r2SCAN+rVV10 run on Cl1 F3 Li2 (No. 12) finished: magnetic moment = 0.0 μB per atom
r2SCAN+rVV10 run on In1 Na7 S3 (No. 129) finished: magnetic moment = 0.0 μB per atom
DFT (PBEsol) run on B1 Na1 O2 (No. 14) finished: magnetic moment = 0.0 μB per atom
DFT (PBEsol) run on LiMgIn2 (F-43m) finished: magnetic moment = 0.0 μB per atom
DFT (r2SCAN) run on B1 H6 K1 Si1 (No. 160) finished: magnetic moment = 0.0 μB per atom
DFT (r2SCAN) run on PbCuScS3 (P21/m) finished: magnetic moment = 0.0 μB per atom
r2SCAN+rVV10 run on CsPdBr3 (C2/m) finished: magnetic moment = 0.0 μB per atom
BEEF-vdW run on Li2 O4 Si1 Sr1 (No. 152) finished: magnetic moment = 0.0 μB per atom
DFT (r2SCAN) run on Ba2RhGe (P-6m2) finished: magnetic moment = 0.0 μB per atom
vdW-DF3-opt2 run on Cl1 I3 Pb3 Te1 (No. 164) finished: magnetic moment = 0.0 μB per atom
r2SCAN+rVV10 run on Au1 Ba1 Li8 (No. 38) finished: magnetic moment = 0.0 μB per atom
DFT (PBE) run on L21 Mn2CrAl (No. 225) finished: magnetic moment = 0.3 μB per atom
hybrid DFT (HSE06) run on zinc-blende GaN finished: magnetic moment = 0.0 μB per atom
DFT (r2SCAN) run on Li1 Sb2 Sn2 Te1 (No. 166) finished: magnetic moment = 0.0 μB per atom
DFT (r2SCAN) run on Os5 Re4 Zr3 (No. 156) finished: magnetic moment = 0.0 μB per atom
r2SCAN+rVV10 run on O6 Sr1 V2 (No. 12) finished: magnetic moment = 0.0 μB per atom
DFT (r2SCAN) run on H1 N1 Ti2 (No. 166) finished: magnetic moment = 0.0 μB per atom
DFT (r2SCAN) run on BaAlGe (P-6m2) finished: magnetic moment = 0.0 μB per atom
DFT (PBE) run on In1 Li2 Sn1 (No. 216) finished: magnetic moment = 0.0 μB per atom
r2SCAN+rVV10 run on ZnB2N2 (R-3m) finished: magnetic moment = 0.0 μB per atom
r2SCAN+rVV10 run on Ge1 Pd1 S1 (No. 31) finished: magnetic moment = 0.0 μB per atom
DFT (r2SCAN) run on PbTaS2 (R-3m) finished: magnetic moment = 0.0 μB per atom
DFT (PBEsol) run on CaP5 (P21/m) finished: magnetic moment = 0.0 μB per atom
DFT (r2SCAN) run on Cd1 F3 Rb1 (No. 140) finished: magnetic moment = 0.0 μB per atom
r2SCAN+rVV10 run on F2 Hg1 O2 Pb2 (No. 12) finished: magnetic moment = 0.0 μB per atom
DFT (r2SCAN) run on alpha-KNO3 (No. 62) finished: magnetic moment = 0.0 μB per atom
HSE06+D3 run on Ruddlesden-Popper Ba2ZrO4 (I4/mmm) finished: magnetic moment = 0.0 μB per atom
r2SCAN+rVV10 run on Cs2SnICl3 (Cm) finished: magnetic moment = 0.0 μB per atom
DFT (r2SCAN) run on Ag1 F5 Mg1 Pb1 (No. 60) finished: magnetic moment = 0.0 μB per atom
DFT (r2SCAN) run on Ge1 Ti1 Zr1 (No. 129) finished: magnetic moment = 0.0 μB per atom
DFT (r2SCAN) run on TaW2MoB4 (Pmm2) finished: magnetic moment = 0.0 μB per atom
DFT (PBEsol) run on H2 Hg1 Pd2 (No. 139) finished: magnetic moment = 0.0 μB per atom